KAgF6 (potassium silver fluoride) (R-3m, no. 166) was studied in HSEsol, where its calculated E_g (direct) equals 3.609 eV.
Within r2SCAN, BaAuBiSe3 (barium gold bismuth selenide) (P2_1/m, no. 11) (remark: doubtful: the cell's symmetry or starting geometry may have kept it from a lower structure) is found to have a calculated E_g (direct) of 0.967 eV.
The (110) face of ordered Sr0.5Ca1.5Ge (Pmc2_1, no. 26) (8.5 Å thick layer) was studied in HSEsol+SOC, where its calculated E_g (direct) equals 0.422 eV.
Within LDA, BaScAuS3 (P21/m) (remark: doubtful: the gap is so narrow that the bands may be crossed or inverted) is found to have a calculated E_g (direct) of 0.159 eV.
The (001) face of t-Na3SbS4 (10.8 Å thick layer) was studied in HSE06, where its calculated E_g (direct) equals 3.263 eV.
The (110) face of Ag2SiAs2 (I-42d, no. 122) (7.2 Å thick layer) was studied in r2SCAN, where its calculated E_g (direct) equals 1.225 eV.
Within HSEsol, a sheet of PbFI (P4/nmm) (2 layers) is found to have a calculated E_g (direct) of 2.811 eV.
The (111) face of Cs2PoI6 (Fm-3m, no. 225) (20.3 Å thick layer) was studied in HSEsol, where its calculated E_g (direct) equals 2.490 eV.
The (110) face of Mg2Nb2O7 (magnesium niobium oxide) (C2/m, no. 12) (15.5 Å thick layer) was studied in LDA, where its calculated E_g (direct) equals 2.965 eV.
Within revTPSS, the (010) face of Pb4SnSSe4 (C2/m, no. 12) (4.3 Å thick layer) is found to have a calculated E_g (direct) of 1.595 eV.
Within HISS, the (11-20) face of BaAlSnH (barium aluminum tin hydride) (P3m1, no. 156) (6.9 Å thick layer) is found to have a calculated E_g (direct) of 0.891 eV.
Within mBEEF, the (11-20) face of ordered In0.5Ga0.5P0.75As0.25 (P3m1, no. 156) (10.1 Å thick layer) is found to have a calculated E_g (direct) of 1.606 eV.